Cs3O4Ta [No. 121], (100) surface plane, 6.1 Å film by r2SCAN+D3(BJ)-ATM -> electron affinity 0.50 eV
AsNSr2Zn [No. 11], (010) surface plane, 8.0 Å film by HSE -> electron affinity 2.42 eV
HNSr [No. 107], (110) surface plane, 7.9 Å film by GGA-PBEsol -> electron affinity 1.35 eV
BaCa3Ge2 [No. 26], (010) surface plane, 9.0 Å film by HISS+SOC -> electron affinity 2.37 eV